First-principles data

formula & system & method & remark & result \\
\hline
isolated neutral Fe–Cs atom pair & lowest electronic state found, head-on collision, vs. center-of-mass energy & scalar-relativistic ωB97M-V & not checked against measurements & closest-approach distance at 1000 eV 0.624 Å; closest-approach distance at 3000 eV 0.4484 Å \\
isolated neutral O–Pb atom pair & lowest electronic state found, head-on collision, vs. center-of-mass energy & scalar-relativistic CCSD(T) & not checked against measurements & closest-approach distance at 300 eV 0.725 Å; closest-approach distance at 1000 eV 0.507 Å \\
isolated neutral Be–C atom pair & lowest electronic state found, head-on collision, vs. center-of-mass energy & scalar-relativistic Hartree-Fock & not checked against measurements & closest-approach distance at 1000 eV 0.1588 Å; closest-approach distance at 3000 eV 0.0755 Å \\
isolated neutral Mn–Ru atom pair & lowest electronic state found, head-on collision, vs. center-of-mass energy & scalar-relativistic ωB97M-V & not checked against measurements & closest-approach distance at 1000 eV 0.598 Å; closest-approach distance at 3000 eV 0.4173 Å \\
an isolated pair of neutral Be atoms & lowest electronic state found, head-on collision, by centre-of-mass energy & scalar-relativistic MP2 & not checked against measurements & closest-approach distance at 1000 eV 0.1267 Å; closest-approach distance at 3000 eV 0.0567 Å \\
isolated neutral Ga–In atom pair & lowest electronic state found, head-on collision, vs. center-of-mass energy & scalar-relativistic MP2 & not checked against measurements & closest-approach distance at 1 eV 1.975 Å; closest-approach distance at 3 eV 1.843 Å; closest-approach distance at 10 eV 1.621 Å; closest-approach distance at 30 eV 1.378 Å; closest-approach distance at 100 eV 1.114 Å; closest-approach distance at 300 eV 0.883 Å \\
isolated neutral Br–Re atom pair & lowest electronic state found, head-on collision, vs. center-of-mass energy & scalar-relativistic CCSD(T) & not checked against measurements & closest-approach distance at 300 eV 0.925 Å; closest-approach distance at 1000 eV 0.682 Å; closest-approach distance at 3000 eV 0.505 Å \\
isolated neutral C–Zn atom pair & lowest electronic state found, head-on collision, vs. center-of-mass energy & scalar-relativistic PBE0 & not checked against measurements & closest-approach distance at 1 eV 1.499 Å; closest-approach distance at 3 eV 1.392 Å; closest-approach distance at 10 eV 1.203 Å; closest-approach distance at 30 eV 0.980 Å; closest-approach distance at 100 eV 0.725 Å; closest-approach distance at 300 eV 0.535 Å \\